DFT results

Crystal; Symmetry; System; Theory; Remark; ⁷³Ge principal hyperfine coupling constant of smallest magnitude [MHz]; ⁷³Ge hyperfine principal value A_2 (ordered by magnitude) [MHz]; ⁷³Ge principal hyperfine coupling constant (largest in magnitude) [MHz]
diamond-cubic Ge; Fd-3m; S on Ge's site next to Si on Ge's site, at the measured lattice, charge +1, spin 1/2, about Cs symmetry, nucleus: Ge with 4 Ge at 2.44 to 2.45 Å, 6.09 Å from the atom with the most spin, mean of 2 alike; hybrid DFT (HSE06); the isotropic part lacks core polarization; -10.4; -10.6; -13.9